TaHf3Sc8N12 (C2, #5) was studied in DFT-r2SCAN, where its bulk modulus equals 240 GPa. Tl2MgSnSe4 (I-42m) was studied in r2SCAN+rVV10, where its bulk modulus equals 31 GPa. Within DFT-r2SCAN, TiPtO4 (I4_1md, #109) is found to have a bulk modulus of 247 GPa. ZrMnCo2As2 (I-42d) was studied in DFT-r2SCAN, where its bulk modulus equals 137 GPa. PdSeS (Pca2_1, #29) was studied in r2SCAN+rVV10, where its bulk modulus equals 47 GPa. LiK8Te (P3m1, #156) was studied in DFT-r2SCAN, where its bulk modulus equals 5 GPa. Within r2SCAN+U, Mg2VO3 (C2/m) is found to have a bulk modulus of 173 GPa. Sc2Ge2O7 (P4_32_12, #96) was studied in r2SCAN+rVV10, where its bulk modulus equals 169 GPa. SnPd3O8 (P2, #3) was studied in DFT-r2SCAN, where its bulk modulus equals 210 GPa. Within r2SCAN+U, Cu26Ba3O16 (R32, #155) is found to have a bulk modulus of 65 GPa. ErBO3 (P-1, #2) was studied in r2SCAN+rVV10, where its bulk modulus equals 173 GPa. Within DFT-r2SCAN, ScY5La6O18 (P2_1/c, #14) is found to have a bulk modulus of 147 GPa. MgGe3Te4 (R-3m, #166) was studied in r2SCAN+rVV10, where its bulk modulus equals 54 GPa. MgPrCsS3 (Cmcm, #63) was studied in r2SCAN+rVV10, where its bulk modulus equals 28 GPa. SrAg4Au (P-6m2) was studied in DFT-PBEsol, where its bulk modulus equals 85 GPa. B3O2F5 (Cc, #9) was studied in DFT-r2SCAN, where its bulk modulus equals 21 GPa. KCuGeS3 (C2/c) was studied in DFT-r2SCAN, where its bulk modulus equals 36 GPa. Y2Be2(BO3)3(OH)·H2O (P1, #1) was studied in r2SCAN+rVV10, where its bulk modulus equals 84 GPa. ordered CdTe0.25Se0.75 (Pmm2, #25) was studied in r2SCAN+rVV10, where its bulk modulus equals 51 GPa. Within DFT-r2SCAN, CuSrBS4 (I4/mcm, #140) is found to have a bulk modulus of 41 GPa. LiCa4GaAs4 (P21) was studied in DFT-r2SCAN, where its bulk modulus equals 46 GPa. cubic Mo2HfO8 (P2_13, #198) was studied in r2SCAN+rVV10, where its bulk modulus equals 92 GPa. Mg4MnTe4S (I-4) was studied in r2SCAN+rVV10, where its bulk modulus equals 43 GPa. SnRa3S (Pnma, #62) was studied in DFT-r2SCAN, where its bulk modulus equals 25 GPa. Within r2SCAN+rVV10, ScBi3S6 (R-3, #148) is found to have a bulk modulus of 56 GPa. Within r2SCAN+U, Cu3Ta7O19 (P-1) is found to have a bulk modulus of 223 GPa. CuCdScO3 (R3m) was studied in r2SCAN+rVV10, where its bulk modulus equals 138 GPa. Within DFT-r2SCAN, ZnHgAsBr (Pna2_1, #33) is found to have a bulk modulus of 13 GPa. Within DFT-r2SCAN, ScLu3O6 (Ia-3, #206) is found to have a bulk modulus of 166 GPa. SrAl2O7B2 (R-3c, #167) was studied in DFT-r2SCAN, where its bulk modulus equals 103 GPa. Within DFT-r2SCAN, Zr4ScB6C2 (R-3m, #166) is found to have a bulk modulus of 223 GPa. Within DFT-PBEsol, PdBa2 (I4_1/amd, #141) is found to have a bulk modulus of 16 GPa.